DFT results

Formula; Symmetry; Case; Functional; Remark; Result
Al3Ru2; I4/mmm, tetragonal; S bound to the Ru vacancy, S coordination: 4 Ru + 5 Al, one Al atom shifted from Al site to Ru site; RPBE on rescaled r²SCAN geometries; not checked against measurements; "E_b of interstitial S to the vacancy (no ZPE, E_b > 0 for attraction) 2.93 eV; zero-point-corrected vacancy binding energy E_bind of interstitial S (ZPE from r2SCAN, positive when binding is favorable) 2.95 eV"
trinickel aluminide; Pm-3m, cubic; S bound to the Ni vacancy, S with 8 Ni and 4 Al neighbors; DFT-r2SCAN; "not checked against measurements; run without spin, though r2SCAN would give the crystal moments"; "E_b of interstitial S to the vacancy (no ZPE, E_b > 0 for attraction) 2.62 eV; interstitial S–vacancy binding energy including zero-point energy (positive = attractive) 2.68 eV"
tantalum nitride; P-6m2, hexagonal; S bound to the Ta vacancy, S at a site neighboring 2 N; r²SCAN+rVV10 on rescaled r²SCAN geometries; "not checked against measurements; the small cell strains the interstitial, raising its energy"; "E_b of interstitial S to the vacancy (no ZPE, E_b > 0 for attraction) 4.18 eV; zero-point-corrected vacancy binding energy E_bind of interstitial S (ZPE from r2SCAN, positive when binding is favorable) 4.22 eV"